DFT results

TaPtGe [P2$_1$/m, no. 11] by PBEsol -> elastic Debye temperature 293.1 K
Cr$_3$Pt$_4$Cu [P4/mmm, no. 123] by PBEsol (remark: not the ground state) -> elastic Debye temperature 427.2 K